Computed values

We ran PBEsol on CuPt$_{6}$Ta (#123) and found that its density of states N(E) averaged over approximately E$_{F}$ ± 0.4 eV is 0.694 states/eV per atom.

We ran PBEsol on $\mathrm{As_{Ge}}$ in GePdPt (#186) (substitution level 1/12) and found that its density of states N(E) averaged over approximately E$_{F}$ ± 0.4 eV is 0.350 states/eV per atom.